Calculated properties

gaseous Rh(Me-amd)(CO)2 (name: dicarbonyl(N,N'-dimethylacetamidinato)rhodium) was studied in binary-encounter-Bethe (BEB) theory on Hartree-Fock orbitals with an ωB97M-V threshold (remark: not checked against measurements; Hartree-Fock's electronic state may differ from DFT's), where its total electron-impact ionization cross section at 8 eV equals 0.0746 Å², its total electron-impact ionization cross section at 10 eV equals 0.501 Å², its total electron-impact ionization cross section at 12 eV equals 1.28 Å², its total electron-impact ionization cross section at 15 eV equals 3.09 Å², its total electron-impact ionization cross section at 20 eV equals 7.36 Å² and its total electron-impact ionization cross section at 30 eV equals 14.9 Å².

Within PBE0-D3(BJ), the gas-phase reaction YCp2H → YCp2 + H (remark: not checked against measurements) is found to have a bond strength as the dissociation enthalpy at T = 298 K of 299.1 kJ mol⁻¹ and an entropy change of the reaction at 298 K and 1 bar of 106 J/(mol K).